Within r2SCAN ΔSCF on HSE06 geometries, an O atom (bonded to 2 Si at 1.59 to 1.63 Å with an angle of 147°; 3.0 Å into the amorphous SiO2 from the SiO2/HfO2 interface nearest the channel's lower face) in a stack of HfO2/SiO2 on Si(001) (model 2) (remark: atoms' shifts narrowly missed their lab check; one small model of the interface) is found to have a core-level O 1s binding-energy shift (relative to the mean line inside the amorphous SiO2 on the channel's upper face) of -0.11 eV.
the reaction CH3C* → CH3* + C* on Rh(111) was studied in RPBE//rev-vdW-DF2, where its activation barrier from the adsorbed reactant equals 1.80 eV.
F atom elimination from MoF3(NH2) upon gas-phase electron capture to leave the MoF2(NH2)⁻ anion was studied in PBE0-D3(BJ)//ωB97X-D3(BJ) (remark: not checked against measurements; a ground state's spin is unsure), where its thermochemical threshold energy at 0 K equals 3.87 eV.
Within r2SCAN+rVV10, layered hexagonal (held flat) AlN with La on 16.7% of the cation sites (clamped to the wurtzite phase's (0001) plane at 0% biaxial strain, one quasi-random Al40La8N48 cell) (remark: not checked against measurements) is found to have an energy relative to the wurtzite film of 436.1 meV per formula unit.